Computed values

When amorphous Hf0.8Zr0.2O2 on 4H-SiC is calculated with r²SCAN with hybrid band edges (remark: a learned potential made the glass), the hole barrier is 2.011 eV.
When amorphous Hf0.7La0.3O1.59N0.18/4H-SiC is calculated with r²SCAN with hybrid band edges (remark: a learned potential made the glass), the hole barrier is 1.424 eV.